{"formula": "Y2PdSe", "sg": "R-3m", "case": "substitutional tellurium on the selenium site, 1 in 7", "xc": "vdW-DF-cx", "D(E) averaged from about 0.4 eV below to about 0.4 eV above E_F [states/eV per atom]": 0.641}
{"formula": "RhGa4Al", "sg": "I4/mcm", "case": "substitutional iron on the aluminum site, 12.5% Fe", "xc": "PBEsol", "D(E) averaged from about 0.4 eV below to about 0.4 eV above E_F [states/eV per atom]": 0.377, "spin polarization P close to the Fermi level [%]": -3.58, "total magnetic moment per cell [μB]": 1.72, "largest local magnetic moment (spin contribution) [μB]": 2.117}
{"formula": "Ca2Pd4ZnSb3", "sg": "P-4m2", "case": "neutral vacant palladium site (site 1 of 3), 30-atom cell", "xc": "SCAN+rVV10", "D(E) averaged from about 0.4 eV below to about 0.4 eV above E_F [states/eV per atom]": 0.427}
{"formula": "Ta2Cu3Ga", "sg": "P2/m", "xc": "optB86b-vdW", "D(E) averaged from about 0.4 eV below to about 0.4 eV above E_F [states/eV per atom]": 0.749}
{"formula": "Sn7Ge4Si", "sg": "P3m1", "xc": "LDA", "D(E) averaged from about 0.4 eV below to about 0.4 eV above E_F [states/eV per atom]": 0.097}
{"formula": "YZr2Zn", "sg": "P4mm", "xc": "PBEsol", "D(E) averaged from about 0.4 eV below to about 0.4 eV above E_F [states/eV per atom]": 1.063}
{"formula": "PdAu4Ag5", "sg": "P4/mmm", "case": "neutral Pd-on-Au antisite (site 2 of 2), 40-atom cell", "xc": "OFR2", "D(E) averaged from about 0.4 eV below to about 0.4 eV above E_F [states/eV per atom]": 0.329}
{"formula": "Mo2Ga2C", "sg": "P63/mmc", "case": "substitutional tin on the gallium site, 1 in 16", "xc": "r2SCAN", "D(E) averaged from about 0.4 eV below to about 0.4 eV above E_F [states/eV per atom]": 0.396}
{"formula": "CoAuSn2", "sg": "P-3m1", "xc": "PBEsol", "D(E) averaged from about 0.4 eV below to about 0.4 eV above E_F [states/eV per atom]": 0.589, "G_VRH [GPa]": 48.00, "polycrystalline Young's modulus (Hill) [GPa]": 127.2, "second-order elastic constant C11 [GPa]": 169.0, "second-order elastic constant C12 [GPa]": 98.85, "second-order elastic constant C13 [GPa]": 82.49}
{"formula": "MoVW2Se8", "sg": "P2", "xc": "rev-vdW-DF2", "D(E) averaged from about 0.4 eV below to about 0.4 eV above E_F [states/eV per atom]": 0.404}
{"formula": "Sr4PSe2", "sg": "P21/m", "case": "substitutional carbon on the phosphorus site, 1 in 4", "xc": "SOGGA", "D(E) averaged from about 0.4 eV below to about 0.4 eV above E_F [states/eV per atom]": 0.403}
{"formula": "TaV3Te8", "sg": "P-6m2", "case": "neutral vanadium-on-tellurium antisite defect (site 2 of 4), 36-atom cell", "xc": "r2SCAN+D3(BJ)", "D(E) averaged from about 0.4 eV below to about 0.4 eV above E_F [states/eV per atom]": 0.413, "spin polarization P close to the Fermi level [%]": 43.34, "total magnetic moment per cell [μB]": 11.85, "largest local magnetic moment (spin contribution) [μB]": 2.652}
{"formula": "Sc4InS2", "sg": "Cmcm", "case": "neutral vacant sulfur site, 28-atom cell", "xc": "PBEsol", "remark": "doubtful: it relaxed to a cell whose proportions differ from the given one's by over 8%", "D(E) averaged from about 0.4 eV below to about 0.4 eV above E_F [states/eV per atom]": 0.690}
{"formula": "BaAgAlSn2", "sg": "C2", "xc": "BEEF-vdW", "D(E) averaged from about 0.4 eV below to about 0.4 eV above E_F [states/eV per atom]": 0.335}
{"formula": "BaSb3", "sg": "C2/m", "case": "substitutional tin on the antimony site (3-fold site), 1 in 24", "xc": "r2SCAN", "D(E) averaged from about 0.4 eV below to about 0.4 eV above E_F [states/eV per atom]": 0.155}
{"formula": "Y5Bi4Se", "sg": "I4/m", "case": "neutral vacant yttrium site (next to 5 Bi and 1 Se), 30-atom cell", "xc": "r2SCAN+SOC", "D(E) averaged from about 0.4 eV below to about 0.4 eV above E_F [states/eV per atom]": 0.200}
{"formula": "CdSn3Te4", "sg": "P4/mmm", "case": "substitutional antimony on the tin site (site 1 of 2), 1 in 12", "xc": "HISS", "remark": "doubtful", "D(E) averaged from about 0.4 eV below to about 0.4 eV above E_F [states/eV per atom]": 0.170}
{"formula": "Ti7V3Si6", "sg": "P-62m", "case": "Mo substituting for V, 1 in 6", "xc": "PBEsol", "D(E) averaged from about 0.4 eV below to about 0.4 eV above E_F [states/eV per atom]": 0.857, "spin polarization P close to the Fermi level [%]": 3.14, "largest local magnetic moment (spin contribution) [μB]": 0.418}
{"formula": "Fe6BGe2", "sg": "P-62m", "case": "Pb substituting for Ge, 1 in 6", "xc": "r2SCAN+rVV10", "D(E) averaged from about 0.4 eV below to about 0.4 eV above E_F [states/eV per atom]": 0.471, "spin polarization P close to the Fermi level [%]": -60.04, "total magnetic moment per cell [μB]": 41.74, "largest local magnetic moment (spin contribution) [μB]": 2.599}
{"formula": "ordered Sr0.5Ca1.5Zn", "sg": "P4mm", "case": "neutral vacant strontium site, 24-atom cell", "xc": "HSE06", "D(E) averaged from about 0.4 eV below to about 0.4 eV above E_F [states/eV per atom]": 0.723}
{"formula": "Ba4LaSn3O12", "sg": "Im-3m", "case": "substitutional bismuth on the tin site, 1 in 6", "xc": "AM05", "D(E) averaged from about 0.4 eV below to about 0.4 eV above E_F [states/eV per atom]": 0.486}
{"formula": "Fe3Co", "sg": "C2/m", "case": "substitutional zinc on the iron site (site 2 of 3), 1 in 24", "xc": "HSE06", "D(E) averaged from about 0.4 eV below to about 0.4 eV above E_F [states/eV per atom]": 0.302, "spin polarization P close to the Fermi level [%]": -33.59, "total magnetic moment per cell [μB]": 77.51, "largest local magnetic moment (spin contribution) [μB]": 3.048}
{"formula": "Hf7TiC8", "sg": "R-3m", "case": "Zr substituting for Hf (site 2 of 4), 1 in 21", "xc": "HSE06", "D(E) averaged from about 0.4 eV below to about 0.4 eV above E_F [states/eV per atom]": 0.102}
{"formula": "Ba3ZrRu2O9", "sg": "P63/mmc", "case": "neutral vacant barium site (site 2 of 2), 30-atom cell", "xc": "r2SCAN-L", "D(E) averaged from about 0.4 eV below to about 0.4 eV above E_F [states/eV per atom]": 0.530}
{"formula": "TaV2Ge6", "sg": "C222", "xc": "vdW-DF3-opt2", "D(E) averaged from about 0.4 eV below to about 0.4 eV above E_F [states/eV per atom]": 0.462}
{"formula": "Ti4Co7Si6", "sg": "Im-3m", "case": "neutral Si vacancy, 34-atom cell", "xc": "r2SCAN", "D(E) averaged from about 0.4 eV below to about 0.4 eV above E_F [states/eV per atom]": 0.528}
{"formula": "CaScSb", "sg": "I4/mmm", "xc": "optB86b-vdW", "D(E) averaged from about 0.4 eV below to about 0.4 eV above E_F [states/eV per atom]": 1.018}
{"formula": "WC-type niobium nitride", "sg": "P-6m2", "case": "substitutional cobalt on the niobium site, 1 in 18", "xc": "r2SCAN", "D(E) averaged from about 0.4 eV below to about 0.4 eV above E_F [states/eV per atom]": 0.152}
{"formula": "Bi2Te3-type In2Te3", "sg": "R-3m", "case": "I substituting for Te (6-fold site), 1 in 21", "xc": "r2SCAN+D3(BJ)", "remark": "doubtful: the cells may differ in a second way, such as a distortion that only some of them made, so their differences needn't come from the stated change", "D(E) averaged from about 0.4 eV below to about 0.4 eV above E_F [states/eV per atom]": 0.163}
{"formula": "Y6PtTe3S2", "sg": "C2/m", "case": "Cl substituting for S, 1 in 8", "xc": "r2SCAN", "D(E) averaged from about 0.4 eV below to about 0.4 eV above E_F [states/eV per atom]": 0.412}
{"formula": "La3Ir2", "sg": "R-3", "case": "substitutional gadolinium on the lanthanum site (14-fold site), 1 in 18", "xc": "TM", "D(E) averaged from about 0.4 eV below to about 0.4 eV above E_F [states/eV per atom]": 0.793, "spin polarization P close to the Fermi level [%]": 0.81, "total magnetic moment per cell [μB]": 7.207, "largest local magnetic moment (spin contribution) [μB]": 6.806}
{"formula": "TaNb2WS8", "sg": "Pmm2", "case": "substitutional bromine on the sulfur site (next to 1 Nb and 2 Ta), 1 in 16", "xc": "HSE06+D3(BJ)", "D(E) averaged from about 0.4 eV below to about 0.4 eV above E_F [states/eV per atom]": 0.292}